Computed values

DFT (r2SCAN) run on ruthenium [P6₃/mmc], Cu-F complex (substitutional Cu and off-center substitutional F on two Ru sites), 96-atom host supercell (remark: not checked against measurements; may include binding to the vacancy beside F; only an order of magnitude, with no vibrational entropy) finished: log₁₀ K_pair at 100 °C (dilute-limit equilibrium ratio of pair concentration to the product of isolated-solute concentrations, all per host atom) = 7.4, log₁₀ K_pair at 400 °C (dilute-limit equilibrium ratio of pair concentration to the product of isolated-solute concentrations, all per host atom) = 4.3